Simulation summary

Ta$_6$Fe$_2$Ni intermetallic (I4/mcm) | r2SCAN | B$_0$: 213 GPa
vanadium rhenium technetium phosphide (VReTcP) (I$\bar{4}$) | r2SCAN | B$_0$: 288 GPa
NbW$_8$Mo intermetallic (R3m) | r2SCAN | B$_0$: 299 GPa
Ti$_2$S$_2$F (I4/mmm) | PBE | B$_0$: 93 GPa